Computed values

With r2SCAN+rVV10, we obtain for the ligand transfer O* + TiF4 → O-TiF3* + F*, which hands F to a top Si atom (originally bonded to 4 O) on amorphous SiO2 with 1.4 free OH per nm² (1.45 nm² cell) (remark: not checked against measurements; a higher saddle may lie on the way; one patch of a glass that a learned potential made; the barrier may be largely the molecule's release from another site; the site is in a strained three-membered ring; the surface is metastable, as it has a lower form) an intrinsic activation energy (relative to the adsorbed reactant) of 0.64 eV, a ΔE_TS (relative to the separated reactants) of -0.34 eV and a reverse reaction barrier of 1.72 eV.
Calculations on the etch step Cl2(g) → Cl (on a further Si) + Cl (on its neighbour Si), with the surface's Si-Si and Si-Si and Si-H parted (the first reaction of Cl2 near the Si-Si back bond of (*Si)3SiH) on H-terminated Si(111) with one H per top-layer Si atom (A = 1.15 nm² per surface cell) with RPBE//r2SCAN+rVV10 (remark: r2SCAN+rVV10 missed its lab check on barriers; another bond may react more easily) yield an intrinsic activation energy (relative to the adsorbed reactant) of 0.62 eV, a ΔE_TS (relative to the separated reactants) of 0.76 eV, a reverse reaction barrier of 1.16 eV and a largest cumulative energy rise between any state and a later one on the reaction pathway of 0.76 eV.